monoclinic HfO2 (P21/c), F on O's site next to La on Hf's site | DFT-HSE06 | net spin moment at charge +1 1 μ_B | net spin moment at charge 0 0 μ_B | net spin moment at charge -2 0 μ_B
wurtzite GaN, N–As defect pair (N_i–As_N) | DFT-HSE06 (remark: As_N–N_i(+3) has rearranged away from the named sites) | net spin moment at charge +3 0 μ_B